Calculated properties

BaBe2SbAs [No. 123] was studied in PBE, where its density equals 5.29 g/cm³, its energy above competing phases equals 63 meV/atom, its cohesive energy equals 3.45 eV/atom and its states at Fermi level equals 0.05 per eV per atom. Within r²SCAN, BiMn6O8(PO4) [No. 216] is found to have a density of 5.60 g/cm³, an energy above competing phases of 36 meV/atom, a cohesive energy of 5.01 eV/atom and a states at Fermi level of 0.24 per eV per atom. Na6CuF8 [No. 187] was studied in r²SCAN, where its density equals 3.13 g/cm³ and its cohesive energy equals 3.86 eV/atom. Within r²SCAN, LaCrN2 [No. 43] is found to have a density of 6.41 g/cm³, an energy above competing phases of 246 meV/atom, a cohesive energy of 5.20 eV/atom and a states at Fermi level of 0.23 per eV per atom.